DFT results

HfAl2SrO6 [Imm2, No. 44]
functional: MACE-MPA-0 (machine-learned potential)
energy of formation: -3.20 eV/atom

ordered LiInSi0.5Ge1.5O6 [P1, No. 1]
functional: GGA-PBE
energy of formation: -1.91 eV/atom

AlNb4ZrN6 [P3m1, No. 156]
functional: GGA-PBE
remark: doubtful: it includes the strain energy of another functional's geometry
energy of formation: -1.12 eV/atom

Au3RuEu10 [P63/mmc, No. 194]
functional: PBE+U
energy of formation: -0.30 eV/atom

cassiterite (SnO2)
functional: GGA-PBE
remark: doubtful: it includes the strain energy of another functional's geometry
energy of formation: -1.56 eV/atom
experiment: formation enthalpy = -577.63 kJ/mol (tetragonal, 298 K)

CoTe2 [Pa-3]
functional: revTPSS
remark: doubtful: it includes the strain energy of another functional's geometry
energy of formation: -0.20 eV/atom
experiment: CoTe2 (Pnnm): formation enthalpy = -0.282 eV/atom (measured at 603-723 K, corrected to 298 K with estimated heat capacity change, emf cell)

SrBi2TiO6 [R32]
functional: AM05
remark: doubtful: it includes the strain energy of another functional's geometry
energy of formation: -1.90 eV/atom

ordered GaP0.75As0.25 [R-3m, No. 166]
functional: GGA-PBEsol
energy of formation: -0.06 eV/atom

SrLuAl4Ge4 [P2/m]
functional: SevenNet-0 (machine-learned potential)
energy of formation: -0.38 eV/atom

ZrW2Si2 [I4/mmm, No. 139]
functional: r²SCAN
remark: doubtful: it includes the strain energy of another functional's geometry
energy of formation: -0.25 eV/atom

Au4LaCsO8 [I-4, No. 82]
functional: SCAN
remark: doubtful: it includes the strain energy of another functional's geometry
energy of formation: -1.20 eV/atom

Hf3Zr3N4O6 [Cm]
functional: GGA-PBE
remark: doubtful: it includes the strain energy of another functional's geometry
energy of formation: -2.77 eV/atom

Ni3Pt3Co2 [Pmmm, No. 47]
functional: MACE-MPA-0 (machine-learned potential)
energy of formation: -0.06 eV/atom

CoV3Zn2O8 [Cmc21, No. 36]
functional: PBE+U
energy of formation: -2.10 eV/atom

Cu2NiWO6 [R3]
functional: GGA-PBEsol
energy of formation: -1.17 eV/atom

SnZnN2 [R-3m, No. 166]
functional: PET-OMat-S (machine-learned potential)
energy of formation: 0.25 eV/atom